First-principles data

## BaNaSi2O6 [P4/mmm, no. 123]
r2SCAN results
formation energy: -2.44 eV/atom